crystal; system; method; result
C15 EuPt2; substitutional cobalt impurity at the platinum site, 1/16 substitution; HSE06; "DOS near EF (about ±0.4 eV) 0.451 states/eV per atom; spin polarization ratio near the Fermi energy 18.50 %; largest single-site spin moment (m_max) 7.019 Bohr magnetons"
kesterite AgCuZnSnSe4; substitutional bismuth impurity at the tin site, 1/4 substitution; r2SCAN; "lattice parameter along the a axis 5.869 Å; c 11.60 Å; average distance from the impurity site to the 4 nearest atoms 2.764 Å; volumetric strain based on volume per atom 1.254 %"